We ran DFT (r2SCAN) on Ca2Fe3CoSi2P2 (#5) and found that its avg. distance from Co to its 4 NNs is 2.229 angstrom and its avg. distance from Fe to its 4 NNs is 2.212 angstrom.
We ran DFT-PBEsol on terbium manganese cobalt silicide (Tb2Mn3CoSi4) (#21) and found that its avg. distance from Co to its 4 NNs is 2.290 angstrom.
We ran DFT (r2SCAN) on barium manganese cobalt phosphide (BaMnCoP2) (#119) (remark: doubtful: a missing or small moment may come from starting with too little spin, or none) and found that its avg. distance from Co to its 4 NNs is 2.198 angstrom.
When cerium iron cobalt phosphide (Ce2FeCo3P4) (#21) is calculated with DFT-PBEsol, the avg. distance from Co to its 4 NNs is 2.228 angstrom.
We ran DFT (r2SCAN) on Ba2Ir2CoRhB4 (C222) and found that its avg. distance from Co to its 4 NNs is 2.023 angstrom.